At the r²SCAN level, Si on the Al sublattice at the Σ5 (310)[001] symmetric tilt GB of Cu3Au-type Al₃Sc (replacing the least crowded aluminum atom, one solute atom for every 1.06 nm²) (remark: not checked against measurements) shows a solute binding energy relative to a substitutional site in bulk Al₃Sc, negative if bound of -0.18 eV.